Calculated properties

crystal & symmetry & system & expt. & method & remark & result \\
\hline
NaCl-type gallium(III) nitride & - & Mo_Ga center, 1 of 27 replaced & undoped GaN (hexagonal): band gap = 3.4 eV (298 K, direct, approximate) & HISS & doubtful & calculated widest band gap in the vicinity of the Fermi level 1.923 eV \\
Cu2MoCl6 & - & neutral Cu vacancy in a sheet, 36-atom cell & - & PBEsol & doubtful & electron work function 5.7 eV \\
Mg2Al2S2Se3 & P-3m1, No. 164 & 2D sheet, 2-layer & - & r2SCAN+D3(BJ) & - & cleavage energy Ecl 0.3 J/m² \\
TlCrC2O6 & R-3, No. 148 & neutral V_O center, 30 atoms/cell & - & r2SCAN & - & total spin moment per cell 9 μ_B; largest local magnetic moment (spin contribution) 2.639 μ_B \\